DFT results

According to r2SCAN on PBEsol geometries, rhenium atoms randomly occupying aluminum lattice sites in Al (#225) (2.9 per 100 lattice sites) has a N(EF) of 0.36 states/(eV atom).